{"formula": "ZrWC2", "case": "(11-20)-oriented film, with a thickness of about 9 Å, orientation given in the ordered crystal's own axes", "xc": "GGA-PBEsol", "lattice constant a [Å]": 5.363, "lattice constant b [Å]": 5.391, "mean distance to the nearest neighbour [Å]": 2.133, "height between the outermost atoms [Å]": 7.960}
{"formula": "rhombohedral SnGeSeTe", "sg": "R3m", "xc": "GGA-PBEsol", "lattice constant a [Å]": 4.180, "lattice constant c [Å]": 20.91, "density [g/cm³]": 6.265, "mean distance to the nearest neighbour [Å]": 2.852, "shortest distance between two atoms [Å]": 2.851}
{"formula": "tetragonal ordered PtCd0.5Zn0.5", "sg": "P4/mmm", "case": "In-for-Cd substitution, on 1 of 8 sublattice sites", "xc": "GGA-PBEsol", "lattice constant a [Å]": 2.906, "lattice constant c [Å]": 7.267, "mean distance from the doped site to its 12 nearest neighbours [Å]": 2.880, "change in volume per atom [%]": 0.171}
{"formula": "rock-salt PbSe", "sg": "Fm-3m", "case": "I substituting for Se, 6.25% I", "xc": "rev-vdW-DF2", "lattice constant a [Å]": 6.207, "mean distance from the doped site to its 6 nearest neighbours [Å]": 3.279, "change in volume per atom [%]": 1.839}
{"formula": "trigonal In2Ga3AlN6", "sg": "P3m1", "xc": "r²SCAN", "lattice constant a [Å]": 3.283, "lattice constant c [Å]": 16.16}
{"formula": "monoclinic AgAsO2", "sg": "C2", "xc": "GGA-PBEsol", "lattice constant a [Å]": 9.254, "lattice constant b [Å]": 4.456, "lattice constant c [Å]": 6.696, "density [g/cm³]": 5.501, "mean distance to the nearest neighbour [Å]": 1.896, "β of the conventional cell [°]": 110.1}
{"formula": "ordered In0.5Ga0.5Se", "case": "two-dimensional crystal", "xc": "GGA-PBEsol", "lattice constant a [Å]": 3.865, "height between the outermost atoms [Å]": 5.085}
{"formula": "InAlPAs", "sg": "R3m", "case": "Ge substituting for In, 1 in 7", "xc": "LDA", "lattice constant a [Å]": 4.018, "lattice constant c [Å]": 20.00, "mean distance from the doped site to its 4 nearest neighbours [Å]": 2.428, "change in volume per atom [%]": -1.174}
{"formula": "rhombohedral ScNbC2", "sg": "R-3m", "xc": "GGA-PBEsol", "lattice constant a [Å]": 3.175, "lattice constant c [Å]": 15.77}
{"formula": "zinc-blende ZnSe", "sg": "F-43m", "xc": "GGA-PBE", "lattice constant a [Å]": 5.739, "experiment": "a = 5.668 Å (300 K)"}
{"formula": "tetragonal ordered Ga0.8Al0.2N", "sg": "I-4", "xc": "GGA-PBEsol", "lattice constant a [Å]": 7.074, "lattice constant c [Å]": 4.475}
{"formula": "monoclinic Ga2AlInAs2Sb2", "sg": "Pm", "xc": "GGA-PBEsol", "lattice constant a [Å]": 7.334, "lattice constant b [Å]": 4.242, "lattice constant c [Å]": 7.345, "density [g/cm³]": 5.196, "mean distance to the nearest neighbour [Å]": 2.522, "β of the conventional cell [°]": 109.4}